DFT results

Compound  Case  Theory  Remark  Mean energy of the lowest majority-spin Ce f level in the conduction band (above the valence band edge) [eV]  Bottom of the lowest majority-spin Ce f level in the conduction band (above the valence band edge) [eV]  Top of the lowest majority-spin Ce f level in the conduction band (above the valence band edge) [eV]  Filling of the lowest majority-spin Ce f level in the conduction band [%]  Share on Ce of the lowest majority-spin Ce f level in the conduction band [%]
α-Ga2O3 (R-3c) with Ce on 3.12% of the Ga sites (1.3×10²¹ cm⁻³)  periodic array of neutral dopants, at the undoped r2SCAN lattice, no spin-orbit coupling  LAK on r²SCAN geometries  not checked against measurements; dopant states pin the Fermi level, so the carrier count is an estimate; the valence band edge is ill-defined  4.21  4.20  4.21  93  98